Simulation summary

| formula | space group | system | functional | remark | result |
|---|---|---|---|---|---|
| HfZrO4 | Cmmm | gallium at the hafnium position | r2SCAN | this charge state isn't settled | gallium Bader net charge at a total defect charge of +2 2.02 e; gallium Bader net charge at a total defect charge of -1 2.02 e; gallium Bader net charge at a total defect charge of -2 1.87 e; gallium Bader net charge at a total defect charge of -3 1.04 e |
| loss of one Cl atom from adsorbed AlClI to the Al/Co-terminated CoAl(110) surface, leaving AlI* and Cl* | - | - | rev-vdW-DF2 | the barrier may be far too high, as the path may not begin at the reactant's lowest pose | Al-Cl separation at the saddle point for the dissociating bond 2.58 Å; rigid-slab imaginary frequency at the first-order saddle point, given as a positive number 61 cm-1; net Bader charge on the adsorbate in the activated complex 0.16 e; ΔZPE‡ (forward) -0.01 eV |